First-principles data

Calculations on Hg2InBr in Cmcm with r²SCAN+rVV10 yield a bandwidth of hyperbolic dispersion of 0.29 eV and a mean imaginary dielectric constant ε₂ due to interband transitions at wavelengths of 800 to 2500 nm of 1.5.
Calculations on Ag$_4$TeSe in Amm2 with DFT (r2SCAN) yield a mean Bader charge on silver atoms of 0.24 e, a mean Bader charge on tellurium atoms of -0.36 e and a mean Bader charge on selenium atoms of -0.61 e.
Calculations on BaPtZn$_2$Ge in I4mm with DFT (r2SCAN) (remark: metallic, and in good metals electrons carry most of the heat) yield an electronic thermal conductivity from the Wiedemann–Franz law at 300 K of 29 W/(m K), a bulk-to-shear modulus ratio of 2.57, a longitudinal speed of sound of 3.66 km s⁻¹, a shear sound velocity of 1.85 km s⁻¹, an average elastic wave velocity v$_m$ of 2.07 km s⁻¹, a θ$_D$ of 223 K and a κ$_L$,min of 0.53 W/(m K).
With DFT (r2SCAN), we obtain for BaMgPdAu in R3m a density of states at the Fermi energy of 0.28 per eV per atom.
With r²SCAN+rVV10, we obtain for CsAgUSe$_3$ in Cmcm a mean Bader charge on cesium atoms of 0.80 e, a mean Bader charge on silver atoms of 0.17 e, a mean Bader charge on uranium atoms of 1.97 e and a mean Bader charge on selenium atoms of -0.98 e.
Calculations on FePt5Cu2 in I4/mmm with DFT (r2SCAN) yield a CIELAB lightness of 86, a colour parameter a* of -1, a CIELAB b* of 3 and a chroma C* of 4.
With r²SCAN+U, we obtain for Sr2ScUO6 in P21/c a magnetic polarization J of 0.081 T.
With DFT (r2SCAN), we obtain for Y$_2$Mg in P4/mmm a single-crystal elastic constant C11 of 61.4 GPa, a single-crystal elastic constant C12 of 24.9 GPa, a single-crystal elastic constant C13 of 38.5 GPa, a single-crystal elastic constant C33 of 49.8 GPa, a single-crystal elastic constant C44 of 41.1 GPa and a single-crystal elastic constant C66 of 36.1 GPa.